Computed values

## In-Ga-Zn oxide (amorphous, 2:1:2 metal atomic ratio), O atom (bonded to 2 In and 1 Zn; to 2 In and 2 Zn without the defect; 2.82 Å from the defect) at an O vacancy holding one H (charge -1; as H on metal; the missing O was bonded to 2 Ga and 1 Zn; nearest metals Zn at 1.7 Å, Ga at 1.8 Å, Ga at 2.6 Å, Zn at 2.9 Å and In at 3.2 Å)
DFT (r2SCAN) results
remark: such values missed their lab check; a learned potential made the glass; it may ionize in a larger cell; metals trap two of the electrons, and in HSE06 such forms are almost never as stable as charge +1; includes a lasting rearrangement of the glass; the sign means little, as η is near 1
¹⁷O quadrupolar coupling constant C_Q: -3.54 MHz
asymmetry ηQ of the quadrupole coupling tensor: 0.91

## substitutional P at a top-layer Al site of the Al/Ni-terminated NiAl(110) surface
r2SCAN+rVV10 on rescaled rev-vdW-DF2 geometries results
remark: the same calculation in rev-vdW-DF2 missed its lab check on pure metals
energy change on replacing one aluminum atom with phosphorus drawn from gaseous PH3 less 3/2 H2, the removed atom going to solid aluminum: -0.02 eV
segregation energy E_seg with respect to the same type of site at a depth of 4.2 Å (negative if this site is favoured): -1.11 eV

## the gas-phase dissociation CF3CH2OH → CF3CHOH + H, parent molecule: 2,2,2-trifluoroethanol
ωB97M-V//ωB97X-D3(BJ) results
remark: not checked against measurements
bond dissociation energy (BDE) at 0 K: 4.04 eV

## freestanding (110)-oriented monoclinic ZrO2 (P21/c) thin film with a thickness of 8 cation layers, with 3 × (O added as a peroxide) on each face per 39 Å² cell
r2SCAN+rVV10 results
remark: not checked against measurements
vertical distance from cation layer 1 to cation layer 2, counted from the surface and averaged over the upper and lower faces: 1.395 Å
vertical distance from cation layer 2 to cation layer 3, counted from the surface and averaged over the upper and lower faces: 2.175 Å
vertical distance from cation layer 3 to cation layer 4, counted from the surface and averaged over the upper and lower faces: 1.508 Å
vertical distance from cation layer 4 to cation layer 5, counted from the surface and averaged over the upper and lower faces: 2.131 Å

## a-Si3N4 surface bearing 4.3 NH2 groups and 4.3 NH groups per nm², reaction [C11H19O2]* + HfCl4 → Cl* + [C11H19O2]HfCl3 at a full inhibitor layer of 2,2,6,6-tetramethyl-3,5-heptanedione (enol) (bound by Hthd + NH2* → C11H19O2* + NH3; 1.7 per nm²), less one molecule per cell,, 1.16 nm² cell, gas at 10 Pa
transition-state theory on HSE06-D3(BJ)//r2SCAN+rVV10 results
remark: not checked against measurements; its edge-sharing tetrahedra may be unusually reactive; one patch of a glass that a learned potential made; the reference layer relaxed to a lower form; the slab has a lower form; with estimated vibrations
log k (base 10, k in s⁻¹) for the surface reaction from the adsorbed state at 250 °C: -13.4

## cubic Fe [Im-3m], interstitial carbon atom at the 1/2⟨111⟩ screw dislocation, Burgers vector 1/2⟨111⟩, line along ⟨111⟩, one defect per 7.4 Å of line
RPBE results
nearest-neighbor distance of C at the dislocation core: 1.95 Å
Löwdin charge on C at the dislocation core: -1.01 e
distance of the lowest-energy site from the dislocation core centre: 1.0 Å
excess Voronoi volume of the lowest-energy site, evaluated in the undecorated dislocation core: 3.8 %

## one In atom on free-standing monolayer h-BN with a divacancy
r2SCAN+rVV10 results
remark: not checked against measurements; leaving the opening costs more
through-plane migration barrier across the sheet from the landing site: 0.43 eV

## amorphous Al2O3 on an amorphous InGaZn4O7 substrate, O atom (bonded to 2 Al at 1.78 to 1.81 Å and 1 Zn at 2.20 Å; 4.1 Å from the defect's centre; 0.6 Å into the amorphous Al2O3 from the interface) at an O vacancy with 2 N in place of 2 O beside it (charge +3; spin moment 1 μB; 1.3 Å into the amorphous Al2O3 from the interface) in a stack
HSE06 ΔSCF results
remark: atoms' shifts narrowly missed their lab check; one small model of the interface; the mean of any spin-split line; includes a wider rearrangement of the stack; atoms move off their sites
EB(O 1s, with defect) − EB(O 1s, same atom without defect): 1.56 eV